Computed values

Q: What does PBEsol on r2SCAN geometries give for Cd migration by the vacancy mechanism in NbN (space group P-6m2) (on Nb's site, paired with a vacancy of Nb) (remark: not checked against measurements; activation energies built on it missed their lab check)?
A: The migration barrier (within the (001) plane) is 3.08 eV, the upper bound on the migration barrier (in all three dimensions) is 3.63 eV and the top of the highest hop in which the guest moves (above the lowest guest-vacancy pair) is 1.36 eV.

Q: What does rev-vdW-DF2 give for an interstitial fluorine impurity just beneath the (100) face of copper (F coverage 5.1 atoms/nm² (3 per cell), most weakly bound atom at its most stable site 2.15–4.3 Å below the surface, the rest staying adsorbed) (remark: this method missed its lab check on pure metals; metastable, as a structure with another adatom moved lies lower)?
A: The energy relative to F on the surface is 2.88 eV.

Q: What does HSE06 on r2SCAN geometries give for a Zn atom (bonded to 4 O; 2.85 Å from the defect) at interstitial H (charge +1; as a hydroxyl; nearest metals Zn at 2.4 Å, Zn at 2.4 Å, Zn at 2.4 Å, Ga at 2.6 Å and Zn at 2.8 Å) in amorphous Ga-Zn-O with Ga:Zn = 1:2 (remark: such values missed their lab check; a learned potential made the glass; includes a lasting rearrangement of the glass)?
A: The quadrupole coupling C_Q of ⁶⁷Zn is 23.9 MHz.

Q: What does r2SCAN+rVV10 give for the band of the C-H stretch of CH bonded to two C and Ru (4 modes per cell) at the reacting site after the step O-H* + Ru(EtCp)(dmpd) → O-Ru(EtCp)* + Hdmpd (dmpd = 2,4-dimethylpentadienyl) on hydroxyl-terminated monoclinic HfO<sub>2</sub>(-111) with 2.3 terminal and 2.3 bridged OH per nm² (slab model with a cell area of 1.3 nm²) (remark: the product may have lower forms)?
A: The mean length of the stretching bonds is 1.082 Å and the Cartesian force constant between the bond's two atoms (along the bond) is 33.4 eV/Å².

Task: estimate the optB88-vdW//rev-vdW-DF2 result for Ti(CH<sub>3</sub>)Cl<sub>3</sub>* → Ti(CH<sub>3</sub>)Cl<sub>2</sub>* + Cl* on the Si/Ti-terminated C54-TiSi<sub>2</sub>(131) surface (lattice parameters a < b < c) (remark: this method puts whole depositions too far uphill).
Answer: reaction energy (each species adsorbed separately) -0.95 eV

Q: What does HSE06 on r2SCAN geometries give for an O atom (bonded to 2 In and 2 Zn; 2.85 Å from the defect) at an O vacancy (charge 0; the missing O was bonded to 3 In and 2 Zn; nearest metals Zn at 1.6 Å, In at 1.9 Å, In at 2.4 Å, Zn at 2.4 Å and In at 2.7 Å) in amorphous In-Zn-O with In:Zn = 1:2 (remark: such values missed their lab check; a learned potential made the glass; includes a lasting rearrangement of the glass)?
A: The quadrupole coupling C_Q of ¹⁷O is 3.99 MHz.

Q: What does HISS give for Cd on Si's site in diamond cubic Si (space group Fd-3m) (net spin 2 μB at charge 0 and 1 μB at charge -1) (remark: the spin is unsure; such values missed their lab check)?
A: The vertical emission energy if radiative (electron capture at charge 0) is 0.62 eV, the vertical photoionization energy (electron release from charge -1) is 0.94 eV, the vertical emission energy if radiative (hole capture at charge -1) is 0.48 eV and the vertical photoionization energy (hole release from charge 0) is 0.80 eV.

Task: estimate the r2SCAN on HSE06 geometries result for a C<sub>O</sub>-K<sub>i</sub> pair in quartz (SiO<sub>2</sub>) (space group P3<sub>2</sub>21, No. 154) (charge 0, spin 1/2, about C1 symmetry, nucleus: Si with 3 O at 1.61 to 1.62 Å and 1 C at 1.82 Å, 1.82 Å from the atom with the most spin) (remark: the isotropic part lacks core polarization).
Answer: isotropic ²⁹Si hyperfine coupling a 46.2 MHz and axial ²⁹Si hyperfine coupling b (A∥ = a + 2b) -1.15 MHz